Calculated properties

Formula & Case & Method & Remark & Result \\
\hline
Si vacancy with added 4 H near the interface of HfO2/SiO2 on Si0.75Ge0.25(001) strained to Si & depth 3.1 Å in Si0.75Ge0.25 from interface 1, upper Si0.75Ge0.25(001)/SiO2 interface & HSE06 hybrid DFT & one site in one model; not checked against measurements & total binding energy with respect to 4 isolated H atoms (positive = stable), with the charge state held at 0 12.43 eV; binding energy relative to 4 free H atoms (positive if bound), Fermi level at the VBM of Si0.75Ge0.25 12.43 eV \\
Ge vacancy with added 4 H near the interface of pseudomorphic Si0.5Ge0.5 on Si(001) & 3.5 Å deep in Si0.5Ge0.5, measured from interface 1 & r2SCAN meta-GGA & one site in one model; not checked against measurements & Eb(4 H), free-atom reference, positive if bound, EF = E_VBM + Eg/2 of Si0.5Ge0.5 10.95 eV; binding energy vs. 4 free H atoms (bound if > 0), Fermi energy at the conduction-band minimum of Si0.5Ge0.5 10.54 eV \\